{"formula": "BaMgO2", "sg": "P4/nmm", "xc": "DFT (PBEsol)", "calculated widest gap near the Fermi level [eV]": 2.667, "calculated gap between filled and empty levels [eV]": 2.667}
{"formula": "Nb3VMo2Al2", "sg": "C2", "xc": "BEEF-vdW", "density of states within about 0.4 eV of the Fermi level [states/eV per atom]": 1.146, "energy of mixing from V2MoAl and Nb2MoAl in the Ama2 structure [meV/atom]": 13.64}
{"formula": "RhCo", "sg": "P4/mmm", "case": "(101) surface, 10.5 Å film", "xc": "DFT-LDA", "calculated band gap [eV]": 0.00}
{"formula": "hexagonal NiSi3Y2", "sg": "P6/mmm", "case": "B(i)^0 center, vs. pure elements, 24 atoms/cell", "xc": "PET-OMat-S (machine-learned potential)", "formation energy [eV]": 1.45}
{"formula": "hexagonal AlAs2Hf6", "sg": "P-62m", "case": "(10-10) facet, film thickness 12.5 Å", "xc": "r2SCAN meta-GGA", "mean distance to the nearest neighbour [Å]": 2.744, "distance between the film's outermost nuclei [Å]": 10.87, "shortest distance between two atoms [Å]": 2.669}
{"formula": "HfTi6Sn4", "sg": "R-3m", "case": "(10-11) surface, 14.3 Å film", "xc": "r2SCAN meta-GGA", "mean distance to the nearest neighbour [Å]": 2.774, "distance between the film's outermost nuclei [Å]": 12.81, "shortest distance between two atoms [Å]": 2.704}
{"formula": "trigonal Fe2Si", "sg": "P-3m1", "case": "Be(Si) center, 1-in-12 replacement", "xc": "PET-OMat-S (machine-learned potential)", "substitution energy [eV]": 0.88}
{"formula": "cubic AlBa2O6Ru", "sg": "Fm-3m", "xc": "MACE-MPA-0 (machine-learned potential)", "remark": "not the ground state", "longitudinal speed of sound in a polycrystal [km/s]": 6.190, "transverse speed of sound in a polycrystal [km/s]": 3.421, "elastic Debye temperature [K]": 486.1}